Crystal, System, Method, Remark, Zirconium 3d5/2 ionisation energy referred to the adsorbate-free surface's vacuum level after calibration against a single measured line [eV]
OH-terminated m-ZrO₂(1̄11) (4.5 bridging OH nm⁻²), "surface Zr atom (bonded to 6 O, and to O of the adsorbate; 1.5 Å below the adsorbate-free surface's top heavy atom) beside the adsorbed product of the step O-Zr(NEtMe)3* + H2O → O-Zr(NEtMe)2(OH)* + HNEtMe (earlier: Zr(NEtMe)4 binds at O-H and loses NEtMe as HNEtMe), adsorbed at an areal density of 0.75/nm²", r2SCAN ΔSCF on r2SCAN+rVV10 geometries, "its lab check passed, but had no case like this; its calibration, in a metal, may not carry over; the product may have lower forms; less sure for a transition metal in a compound", 186.11